Simulation summary

Fe substituting for Au in Ni4AuS8 (F-43m) (1 in 4) was studied in hybrid DFT (HSE06), where its substitution energy E_sub equals -0.09 eV.